Calculated properties

Task: estimate the hybrid DFT (HSE06) result for Hg on Al's site in α-Al2O3 (R-3c) (charge +1, spin 1, about C3 symmetry, nucleus: O with 4 Al at 1.84 to 2.01 Å, 4.2 Å from the atom with the most spin, mean of 3 alike).
Answer: isotropic ¹⁷O hyperfine constant A_iso -3.17 MHz, anisotropic part b of the ¹⁷O hyperfine interaction (A∥ = a_iso + 2b) -1.96 MHz, ¹⁷O NQCC 2.13 MHz, EFG asymmetry parameter η 0.78, Voronoi atomic spin population ρ 0.021 electrons and l = 0 projected spin population in the atom's PAW sphere 0.001 electrons

Task: estimate the RPBE//rev-vdW-DF2 result for the reaction Hf(NH3)Cp2Cl* → HfCp2Cl* + NH3* on Hf/N-terminated HfN(100) (remark: this method puts whole depositions too far uphill).
Answer: surface reaction energy ΔE, each adsorbate in its own cell -0.46 eV

Task: estimate the G0W0@ωB97X-D3(BJ)//ωB97X-D3(BJ) result for gaseous SnH3(hmds) (name: (bis(trimethylsilyl)amido)trihydridotin) (remark: not checked against measurements).
Answer: EB of occupied level 14 (numbered from the HOMO, degenerate levels grouped) 16.3 eV, EB of occupied level 15 (numbered from the HOMO, degenerate levels grouped) 17.1 eV, EB of occupied level 16 (numbered from the HOMO, degenerate levels grouped) 21.9 eV, EB of occupied level 17 (numbered from the HOMO, degenerate levels grouped) 22.5 eV, EB of occupied level 18 (numbered from the HOMO, degenerate levels grouped) 22.8 eV and EB of occupied level 19 (numbered from the HOMO, degenerate levels grouped) 24.8 eV

Q: What does r2SCAN+rVV10 give for a surface N atom (bonded to 2 H and Si, and to Al of the adsorbate; donating an H bond to N; 0.1 Å below the adsorbate-free surface's top heavy atom) beside intact adsorbed AlMe3 on NH2- and H-passivated Si(100)-2×1 (one of each per dimer, NH2 lining one side of the row and H the other) (coverage 0.85 per nm²)?
A: The shortest N–H bond length is 1.02 angstrom, the longest N–H bond is 1.03 angstrom, the bond length d(N-Si) is 1.82 angstrom, the surface–adsorbate N–Al bond length is 2.04 angstrom and the H···N hydrogen-bond length (as donor) is 2.23 angstrom.

Task: estimate the B3LYP-D4/C-PCM with no outer waters result for aqueous [Fe(C6H6O7)(H2O)3] (octahedral, quintet, ligand bound by 1 alcohol OH and 2 carboxyl O, protonated at carboxyl O and coordinated alcohol O; ligand, in any protonation state: citrate).
Answer: shortest Fe–ligand bond distance among the carboxyl O donors 2.023 angstrom, Fe–O(ligand carboxyl) bond length (max.) 2.136 angstrom, Fe–OH bond length to the ligand's alcohol group 2.224 angstrom, d_min(Fe–OH2) 2.156 angstrom and max. iron–water bond length r(Fe–Ow) 2.168 angstrom

Q: What does r2SCAN+rVV10 give for polar o-Hf0.5Zr0.5O2 co-doped on the cation sublattice with Sr (3.12%) and W (3.12%) (stress-free, one quasi-random Hf15Zr15SrWO64 cell) (remark: not checked against measurements)?
A: The bulk modulus K (VRH) is 201 GPa and the GH is 107 GPa.

Q: What does r2SCAN+rVV10 give for Me2NH/GaSb(110) (clean surface) (coverage 0.63 per nm², intact)?
A: The total Bader charge summed over the adsorbate atoms, net of nuclear charge is 0.08 e and the adsorption-induced vacuum level shift is -0.56 eV.

Task: estimate the r2SCAN+rVV10 result for a Si atom (bonded to 2 N and 2 C) of intact adsorbed SiMe2(NMe2)2 on bare monoclinic HfO2(001) (coverage 0.95 per nm²) (remark: the surface is metastable, as it has a lower form; a bond of the surface opens).
Answer: shortest Si–N bond length 1.71 angstrom, longest Si–N bond 1.84 angstrom, shortest Si–C bond length 1.86 angstrom, longest Si–C bond 1.87 angstrom and height along the surface normal, measured from the adsorbate-free slab's topmost heavy atom 2.8 angstrom